Calculated properties

Formula, System, Theory, Remark, Lower bound on log10 of the TiN(100):SiO₂ uptake-rate ratio at 150 °C, Lower bound on log10 of the TiN(100):SiO₂ uptake-rate ratio at 250 °C, Lower bound on log10 of the TiN(100):SiO₂ uptake-rate ratio at 350 °C, Upper limit of log10 of the uptake rate on TiN(100) over that on SiO₂ at 150 °C, Upper limit of log10 of the uptake rate on TiN(100) over that on SiO₂ at 250 °C, Upper limit of log10 of the uptake rate on TiN(100) over that on SiO₂ at 350 °C
bare TiN(100) versus amorphous SiO₂ with 4.1 OH per nm², "initial uptake of bis(cyclopentadienyl)dimethylhafnium with no inhibitor, precursor partial pressure 10 Pa", transition-state theory on rev-vdW-DF2//r2SCAN+rVV10 (no better than guessing on published processes), "this method missed its lab check on sticking probabilities; first steps on ideal surfaces, not a film's selectivity; one patch of a glass that a learned potential made; the limits are for a further step that takes 1 s or no time; the slab has a lower form; this approach missed its lab check on selectivity", -12.8, -11.7, -12.1, -8.6, -8.0, -7.2